According to r2SCAN+rVV10, Br6 Hg1 Tl4 (P4/mnc, No. 128) has an average electron effective mass of 0.60 m0.